Within PBEsol+D3(BJ), a nanosheet of bismuth telluroiodide (BiTeI) (P3m1) (2 monolayers) (remark: doubtful) is found to have an electron affinity χ of 4.58 eV.

A (010)-oriented surface of rubidium sulfide (Rb₂S) (Pnma) (5.0 Å thick layer) was studied in PBE0@PBE, where its electron affinity χ equals 0.64 eV.

Within HSE06, S substituting for Te (6-fold site) in a sheet of Bi2Te3 (1 in 21) is found to have an electron affinity χ of 4.48 eV.

A (11-20)-oriented surface of calcium nitride fluoride (Ca₂NF) (R-3m) (5.3 Å thick layer) was studied in PBE+D3, where its electron affinity χ equals 2.36 eV.